First-principles data

formula	symmetry	method	remark	result
LaRhPdP2	P4/nmm	r2SCAN	metallic, and in good metals electrons carry most of the heat	bulk/shear modulus ratio 2.20; longitudinal sound velocity 5.49 km/s; shear sound velocity 2.92 km/s; average elastic wave velocity v<sub>m</sub> 3.26 km/s; Debye characteristic temperature 375 K; minimal lattice thermal conductivity (k<sub>min</sub>) 0.94 W m-1 K-1
monoclinic C<sub>24</sub>H<sub>14</sub>N<sub>2</sub>	P2<sub>1</sub>, monoclinic	HSE06	-	calculated minimum direct band gap 3.06 eV; calculated band gap including spin-orbit coupling 2.96 eV
Nb2Ni3Ge	P63/mmc	r2SCAN	-	Fermi-level density of states 0.52 per eV per atom
KCuScCl6	C2	r2SCAN+rVV10	-	net magnetic moment μ 0.11 μ_B/atom
monoclinic calcium iron phosphide Ca<sub>2</sub>Fe<sub>12</sub>P<sub>7</sub>	Pm, monoclinic	r2SCAN	-	Bader partial charge averaged over Ca sites 1.33 e; Bader partial charge averaged over Fe sites 0.43 e; Bader partial charge averaged over P sites -1.12 e
triclinic potassium mercury aluminum bromide KHg<sub>2</sub>AlBr<sub>4</sub>	P1, triclinic	r2SCAN+rVV10	-	nearest-neighbour Al–Br distance 2.30 Å; NN Hg–Hg separation 3.24 Å; nearest-neighbour K–Br distance 3.28 Å
rhombohedral vanadium chromium silicide V<sub>3</sub>Cr<sub>3</sub>Si<sub>2</sub>	R32, rhombohedral	r2SCAN	-	imaginary part of the interband dielectric function at 0.5 eV 71; imaginary part of the interband dielectric function at 0.75 eV 64; imaginary part of the interband dielectric function at 1 eV 54; imaginary part of the interband dielectric function at 1.25 eV 45; imaginary part of the interband dielectric function at 1.5 eV 40; imaginary part of the interband dielectric function at 2 eV 38
rhombohedral potassium ytterbium selenide KYbSe<sub>2</sub>	R-3m, rhombohedral	r2SCAN+rVV10	-	wavelength at the reflectance minimum 700 nm; reflectance R(λ<sub>dip</sub>) 8 %